YSi2 in P6/mmm by r2SCAN => lowest intraband plasma frequency over all polarization directions 5.30 eV, free-carrier plasma frequency along the direction where it is highest 7.82 eV, root-mean-square Fermi speed ⟨v_F²⟩^(1/2) 7.71 10⁵ m/s, resistivity × mean free path (ρλ) 8.1 10⁻¹⁶ Ω m², product of bulk resistivity and mean free path along the most favourable axis 6.8 10⁻¹⁶ Ω m², ρ0λ along the worst transport axis 12.9 10⁻¹⁶ Ω m²